Computed values

At the DFT-PBE level, rhombohedral FePd₄ in R-3m shows a DOS near EF (about ±0.4 eV) of 1.149 states/eV per atom, a DOS spin polarization near EF of -24.67 % and a highest spin magnetic moment among all atomic sites of 3.085 μB.
According to DFT-PBE, a Ge substitutional on P (site 1 of 6) in monoclinic ordered Ta₀.₅Nb₀.₅P in Cm (16.7% Ge) (remark: doubtful) has a DOS near EF (about ±0.4 eV) of 0.355 states/eV per atom.
According to WC, α-Ge has a DOS near EF (about ±0.4 eV) of 0.042 states/eV per atom.
According to DFT-PBE, a 2D form of V₃CrO₄Cl₄ has a DOS near EF (about ±0.4 eV) of 0.601 states/eV per atom, a DOS spin polarization near EF of 99.98 %, an average two-dimensional elastic modulus E2D of 57.76 N/m, a highest spin magnetic moment among all atomic sites of 2.498 μB and a mixing enthalpy ΔH_mix with respect to CrOCl and VOCl in the same 2D structure of 4.652 meV/atom.
According to DFT-r2SCAN, monoclinic ordered Sn₀.₁Ge₀.₇Si₀.₂ in Cm has a DOS near EF (about ±0.4 eV) of 0.039 states/eV per atom.
According to DFT-r2SCAN, Sn substituting for Ga (site 1 of 2) in InGa2Bi3 in P3m1 (25% Sn) has a DOS near EF (about ±0.4 eV) of 0.218 states/eV per atom.
At the DFT-PBEsol level, monoclinic HfTi₂NbSi₈ in Pm shows a DOS near EF (about ±0.4 eV) of 0.360 states/eV per atom.
At the DFT-PBEsol level, orthorhombic Rb₂Zn₃GeAs₄ in C222 shows a DOS near EF (about ±0.4 eV) of 0.157 states/eV per atom.
According to DFT-PBEsol, a Sn substitutional on Ga in rhombohedral ordered In₀.₅Ga₀.₅Te in R-3m (1 in 7) has a DOS near EF (about ±0.4 eV) of 0.427 states/eV per atom.
According to revPBE+D3(BJ), trigonal Al₃NSb₂ in P3m1 (remark: doubtful) has a DOS near EF (about ±0.4 eV) of 0.235 states/eV per atom.
At the PW91 level, LaMnCoGe in R3m shows a DOS near EF (about ±0.4 eV) of 0.806 states/eV per atom, a DOS spin polarization near EF of -8.75 % and a highest spin magnetic moment among all atomic sites of 2.143 μB.
At the DFT-PBE level, tetragonal ordered Sn₀.₂₅Ge₀.₇₅ in P-4m2 shows a DOS near EF (about ±0.4 eV) of 0.086 states/eV per atom, a Voigt–Reuss–Hill shear modulus of 33.93 GPa, a polycrystalline Young's modulus (Hill) of 83.29 GPa, an enthalpy of mixing ΔH_mix with respect to pure Fd-3m germanium and Fd-3m tin of 41.55 meV/atom, a Hill-averaged Poisson ratio of 0.227 and a longitudinal sound speed in the polycrystalline material of 4.304 km s⁻¹.
At the PW91 level, a neutral Mg-on-Sn antisite (6-fold site) in rhombohedral Mg₂Sn₂As₃ in R3m (28-atom cell) shows a DOS near EF (about ±0.4 eV) of 0.337 states/eV per atom.
According to DFT-PBEsol, cubic BaMg₂Tl in Fm-3m has a DOS near EF (about ±0.4 eV) of 0.422 states/eV per atom.
At the DFT-PBEsol level, a Ga substitutional on Ge in tetragonal CaNiGeH in P4/nmm (25% Ga) shows a DOS near EF (about ±0.4 eV) of 0.378 states/eV per atom.
According to DFT-PBE, rhombohedral TiRu in R-3m has a DOS near EF (about ±0.4 eV) of 0.284 states/eV per atom.
At the SCAN level, N substituting for O (4-fold site) in CaRhO3 in Cmcm (8.33% N) (remark: doubtful: the run may have ended in a false, metastable or unconverged electronic or spin state) shows a DOS near EF (about ±0.4 eV) of 0.473 states/eV per atom, a total magnetization of the cell of 0.001 μB and a highest spin magnetic moment among all atomic sites of 0.000 μB.
At the DFT-r2SCAN level, a Nb substitutional on Ta in cubic BaTaO₃ in Pm-3m (25% Nb) shows a DOS near EF (about ±0.4 eV) of 0.245 states/eV per atom.
According to DFT-PBEsol, PdAs2 in Pa-3 has a DOS near EF (about ±0.4 eV) of 0.241 states/eV per atom.
At the DFT (LDA) level, orthorhombic Ti₂CTe₂ in Fmmm shows a DOS near EF (about ±0.4 eV) of 0.649 states/eV per atom.
According to TPSS, a Nb substitutional on Ti in HfGa2-type TiAl₂ (1 in 8) has a DOS near EF (about ±0.4 eV) of 0.456 states/eV per atom.
At the DFT-PBEsol level, a Nb substitutional on Hf in hexagonal HfNi₂Sb in P6₃/mmc (25% Nb) shows a DOS near EF (about ±0.4 eV) of 0.532 states/eV per atom.
At the GFN1-xTB (tight binding) level, P substituting for Si (site 3 of 3) in Si3C in Imm2 (1 in 24) shows a DOS near EF (about ±0.4 eV) of 0.179 states/eV per atom.
At the DFT (LDA) level, a Ga substitutional on Ge (site 3 of 4) in trigonal Ge₄Si₃C in P3m1 (1 in 16) shows a DOS near EF (about ±0.4 eV) of 0.112 states/eV per atom.
At the DFT-PBE level, trigonal ordered Ge₀.₅Si₂Sn₀.₅C₂ in P3m1 shows a DOS near EF (about ±0.4 eV) of 0.137 states/eV per atom.
According to DFT-PBEsol, a neutral Sr-site vacancy in cubic SrScIr₄ in F-43m (24-atom cell) has a DOS near EF (about ±0.4 eV) of 0.767 states/eV per atom.
According to DFT-PBE, a Hf substitutional on Zr in rhombohedral ZrTaSi₂ in R-3m (1 in 7) has a DOS near EF (about ±0.4 eV) of 0.510 states/eV per atom.
At the DFT-r2SCAN level, orthorhombic ordered Hf₀.₂₅Ti₀.₇₅Si₂ in C222 shows a DOS near EF (about ±0.4 eV) of 0.338 states/eV per atom.
According to DFT-r2SCAN, a Ru substitutional on Mo (site 1 of 2) in hexagonal MoN in P6₃/mmc (1 in 16) has a DOS near EF (about ±0.4 eV) of 0.422 states/eV per atom.
At the DFT-r2SCAN level, lautite (CuAsS) in Pnma shows a DOS near EF (about ±0.4 eV) of 0.074 states/eV per atom.
At the vdW-DF-cx level, F substituting for O in InLiO in P4/mmm (1 in 8) shows a DOS near EF (about ±0.4 eV) of 0.147 states/eV per atom.
According to DFT-r2SCAN, trigonal TiMoS₃Te in P3m1 has a DOS near EF (about ±0.4 eV) of 0.322 states/eV per atom and a highest spin magnetic moment among all atomic sites of 0.138 μB.